DFT results

Calculations on SbNS2Cl6 [#71] (0.5 GPa) with HSE06+D3 yield a calculated electronic band gap of 2.92 eV. With SevenNet-l3i5 (machine-learned potential), we obtain for Ni3RhZr8 [#89] a formation energy of -0.38 eV atom⁻¹. With MVS, we obtain for GaAl3BAs5 [#160] (+0.75% equibiaxial strain in (0001)) a calculated electronic band gap of 0.79 eV. Calculations on Ge3Si2C [#156] (under biaxial strain of +1% in the (10-10) plane, other dimensions fixed) with SCAN yield a calculated electronic band gap of 0.00 eV. With BLYP, we obtain for Ta4WCr [#123] a near-Fermi-level density of states (DOS, window half-width ≈ 0.2 eV) of 1.073 states/eV per atom. Calculations on Mg2AlNO2 [Cmc21] with SevenNet-l3i5 (machine-learned potential) yield an isotropic shear modulus μ (Hill approximation) of 62.79 GPa, a VRH Young's modulus of 161.9 GPa, a Poisson's ratio (Voigt–Reuss–Hill average) of 0.289, a longitudinal sound velocity v_l (polycrystalline) of 8.611 km s⁻¹, a transverse elastic wave velocity in the polycrystal of 4.690 km s⁻¹ and an elastic Debye temperature θ_D of 684.4 K. Calculations on ordered La2Ga2Se0.5S0.5 [#12] with GGA-PBEsol yield a bulk elastic modulus of 76 GPa. Calculations on InCu3S2 [#12] with GGA-PBEsol yield a calculated electronic band gap of 0.28 eV. Calculations on LaCu2Ga [#166] with HSE yield a near-Fermi-level density of states (DOS, window half-width ≈ 0.2 eV) of 0.475 states/eV per atom, an average Fermi velocity of 5.596 10⁵ m/s, an isotropic shear modulus μ (Hill approximation) of 30.03 GPa, a VRH Young's modulus of 79.17 GPa, a single-crystal elastic constant C11 of 141.3 GPa and a single-crystal elastic constant C12 of 50.17 GPa. With HSE, we obtain for SnSi5 [#119] (4.5 GPa) a calculated direct gap E_g,dir of 0.864 eV. Calculations on BeHgCdTe3 [Imm2] with rSCAN (remark: doubtful: it includes the strain energy of another functional's geometry) yield a formation energy of -0.35 eV atom⁻¹. With HSE, we obtain for Sc9Hf2Zr [#71] (uniaxial [010] strain of -2.25%, laterally clamped) a near-Fermi-level density of states (DOS, window half-width ≈ 0.4 eV) of 1.213 states/eV per atom, an E(ε) − E(0) of 3.164 meV atom⁻¹ and a uniaxial normal stress (compression negative) of -1.887 GPa.